Simulation summary

compound  space group  system  method  remark  result
Pd8TeSe  C2  (001) in-plane biaxial strain of +2%, no out-of-plane cell relaxation  HSE06 hybrid DFT  -  density of states within about 0.2 eV of the Fermi energy 0.466 states/eV per atom
Nb2SnTe6  C2/m  -  r²SCAN+D3(BJ)  doubtful  density of states within about 0.2 eV of the Fermi energy 0.484 states/eV per atom
CoNiPt2  P-6m2  -  r²SCAN+rVV10  -  density of states within about 0.2 eV of the Fermi energy 0.973 states/eV per atom; degree of spin polarisation around E_F -66.49 %; maximum atom-resolved spin moment 2.141 μB
AuNi2Mn2  P4/mbm  fixed Ti2Ni2Au cell  HSE06 hybrid DFT  -  density of states within about 0.2 eV of the Fermi energy 0.366 states/eV per atom; degree of spin polarisation around E_F -35.66 %; maximum atom-resolved spin moment 4.115 μB
infinite-layer CuCaO2  -  under +5.4% shear between [001] and [100]  DFT (PBEsol)  -  density of states within about 0.2 eV of the Fermi energy 0.178 states/eV per atom; mean Fermi velocity ⟨v_F⟩ 6.613 10⁵ m/s; energy relative to the unstrained structure 4.211 meV/atom; shearing stress 2.175 GPa
La3Zn4Si2  P-62m  on the lattice of Sc3Zn4Si2  HSEsol+SOC  -  density of states within about 0.2 eV of the Fermi energy 0.321 states/eV per atom
1T-PdSe2  -  -  vdW-DF2  -  density of states within about 0.2 eV of the Fermi energy 0.472 states/eV per atom; mean Fermi velocity ⟨v_F⟩ 4.262 10⁵ m/s; Voigt–Reuss–Hill shear modulus 16.59 GPa; polycrystalline Young's modulus (Hill) 44.49 GPa; elastic constant C11 98.72 GPa; elastic constant C12 38.11 GPa
1T-ZrTe2  P-3m1  -1% [11-20] uniaxial strain  v2-sregTM  -  density of states within about 0.2 eV of the Fermi energy 0.281 states/eV per atom; mean Fermi velocity ⟨v_F⟩ 4.163 10⁵ m/s
PtCoMnHf  Pmmm  fixed VMnCoPt cell  GAM  -  density of states within about 0.2 eV of the Fermi energy 0.752 states/eV per atom; mean Fermi velocity ⟨v_F⟩ 3.477 10⁵ m/s; degree of spin polarisation around E_F -66.85 %; maximum atom-resolved spin moment 2.887 μB
TiS  P-6m2  (11-20) plane strained biaxially by +2.4%  HSE12  -  density of states within about 0.2 eV of the Fermi energy 0.072 states/eV per atom
SnPbAl2Rb2  P4mm  under +6.75% shear between [110] and [001]  r2SCAN meta-GGA  doubtful  density of states within about 0.2 eV of the Fermi energy 0.148 states/eV per atom
In3Pd2  P-3m1  -  vdW-DF3-opt2  -  density of states within about 0.2 eV of the Fermi energy 0.302 states/eV per atom